First-principles data

## aqueous [Co(C6H18N4)(H2O)2]²⁺ ion, octahedral, quartet, ligand bound by 4 amine N; ligand, in any protonation state: triethylenetetramine
ωB97M-V/SMD//B3LYP-D4 with no outer waters results
Co–ligand Wiberg bond order (amine N donor): 0.20
WBI for the Co–O_water bond: 0.13